CdCa₅Si₂ (space group I4/mcm) by r2SCAN meta-GGA -> net magnetic moment 0.00 μB/atom
Cu₄K₃F₁₂ (space group I4mm) by r2SCAN meta-GGA -> net magnetic moment 0.02 μB/atom
NiFe4Ti3O12 (space group P-1) by r²SCAN+U (remark: the magnetic order is undecided) -> net magnetic moment 0.00 μB/atom
monoclinic Cu₂GeS₃ (space group Cc) by r²SCAN+rVV10 -> net magnetic moment 0.00 μB/atom
SnTlLi (space group F-43m) by r2SCAN meta-GGA -> net magnetic moment 0.00 μB/atom
ThAc₃PSe₅ (space group Pmn2₁) by r²SCAN+rVV10 -> net magnetic moment 0.00 μB/atom
AlHo (space group Pbcm) by DFT (PBE) (remark: 4f moments left out) -> net magnetic moment 0.00 μB/atom; vs experiment: saturation moment per atom 3.55 μB
MgNaAs (space group R-3m) by rev-vdW-DF2 -> net magnetic moment 0.00 μB/atom
CuAgCs₂O₂ (space group C2/m) by r2SCAN meta-GGA -> net magnetic moment 0.00 μB/atom
TlCaCl3 (space group Pnma) by r²SCAN+rVV10 -> net magnetic moment 0.00 μB/atom
KYCdO3 (space group Cmcm) by r²SCAN+rVV10 -> net magnetic moment 0.00 μB/atom
TlRu2VO8 (space group C2) by r2SCAN meta-GGA -> net magnetic moment 0.00 μB/atom
AlCoLa₂O₆ (space group Fm-3m) by r²SCAN+U -> net magnetic moment 0.00 μB/atom
SnP₃ (space group R-3m) by DFT (PBE) -> net magnetic moment 0.00 μB/atom
H₂O₂Br₂ (space group P2₁/c) by r²SCAN+rVV10 -> net magnetic moment 0.00 μB/atom
ZnMnNCl (space group P3m1) by r²SCAN+rVV10 -> net magnetic moment 0.00 μB/atom
ScTaO4 (space group Cmmm) by r2SCAN meta-GGA -> net magnetic moment 0.00 μB/atom
HgSr₂Ge (space group Fm-3m) by r2SCAN meta-GGA -> net magnetic moment 0.00 μB/atom
LuMgPd (space group P-62m) by r2SCAN meta-GGA -> net magnetic moment 0.00 μB/atom
V₂HgO₆ (space group I4/mmm) by r²SCAN+U -> net magnetic moment 0.00 μB/atom
PtSbTe (space group P2₁3) by r2SCAN meta-GGA -> net magnetic moment 0.00 μB/atom
EuBiB₂O₆ (space group R-3) by r2SCAN meta-GGA (remark: the magnetic order is undecided) -> net magnetic moment 0.60 μB/atom
Li2AgFeO4 (space group I-4m2) by r²SCAN+U -> net magnetic moment 0.00 μB/atom
K3FeTe2O9 (space group R-3m) by r2SCAN meta-GGA -> net magnetic moment 0.00 μB/atom
TiAlRbO₄ (space group I-4) by r2SCAN meta-GGA -> net magnetic moment 0.00 μB/atom
Ba₂AsF (space group Pmmn) by r2SCAN meta-GGA -> net magnetic moment 0.00 μB/atom
Si₂O₂NF (space group Cc) by optB86b-vdW -> net magnetic moment 0.00 μB/atom
SnAuY (space group P6₃mc) by DFT (PBE) -> net magnetic moment 0.00 μB/atom
CuMn₂O₆H (space group Pmn2₁) by r²SCAN+rVV10 -> net magnetic moment 0.00 μB/atom
ReBe₂N₃ (space group P6₃/mmc) by r2SCAN meta-GGA -> net magnetic moment 0.00 μB/atom
NaGeTaO₅ (space group C2/c) by r2SCAN meta-GGA -> net magnetic moment 0.00 μB/atom
CuOHF (space group P2₁) by r2SCAN meta-GGA -> net magnetic moment 0.00 μB/atom